Computed values

Task: estimate the ωB97M-V/SMD//B3LYP-D4 result for the aqueous cleavage of the Si-Ge bond of Si(GeH3)(SiH3)(OH)-GeH3 (a cluster model of SiGe) by F⁻ (3 further explicit waters, etchant at 1 mol/L, associative path) (remark: this method missed its lab check; no saddle was found, so a constrained structure stands in for it).
Answer: E_el(TS2, Si–Ge cleavage) − E_el(separated reactants) -33.8 kJ mol⁻¹

Q: What does ωB97M-V/SMD//B3LYP-D4 give for the Sn(OH)3-OSi(OH)3 + HF2⁻ reaction in water (Sn–O bond breaking, Sn silicate cluster model) (3 additional explicit water molecules, 1 M etchant, pathway in which the metal first binds the incoming group) (remark: this method missed its lab check; includes the metal's uptake of water; the metal may hold too few waters; forms with a further bridge, which can be much lower, were left out)?
A: The electronic energy of the second transition state relative to the separated reactants (Sn-F forms and 2 H transfers) is -112.7 kJ/mol, the relative electronic energy of intermediate 2 with the bond uncleaved and a new ligand other than water at the metal center (separated reactants = 0) is -165.2 kJ mol⁻¹ and the electronic energy ΔE of the third TS (rupture of the Sn–O bond) measured from the isolated reactants is -139.8 kJ mol⁻¹.

Q: What does ωB97M-V/SMD//B3LYP-D4 give for OH⁻-mediated Ge–Si bond scission in the SiGe model cluster GeH(SiH3)F-SiH3 in water (extra explicit waters: 3, etchant: 1 M, mechanism: associative) (remark: this method missed its lab check)?
A: The E_el(TS2, Ge–Si cleavage) − E_el(separated reactants) is 38.2 kJ mol⁻¹, the electronic energy change from the isolated reactants to the second intermediate (bond cleaved, center bearing a new group) is 12.0 kJ mol⁻¹ and the electronic energy ΔE of the third TS (transfer of H) measured from the isolated reactants is 34.6 kJ mol⁻¹.

Task: estimate the ωB97M-V/SMD//B3LYP-D4 result for the aqueous cleavage of the Si-Si bond of SiH-Si at a corner of a ten-atom cage cut from silicon and capped with H, as on a (111) face (a cluster model of silicon) by NH2O⁻ (3 further explicit waters, etchant at 1 mol/L, associative path) (remark: this method missed its lab check; no saddle was found, so a constrained structure stands in for it).
Answer: electronic energy of the second transition state (Si–Si bond breaking) with respect to the isolated reactants -12.1 kJ mol⁻¹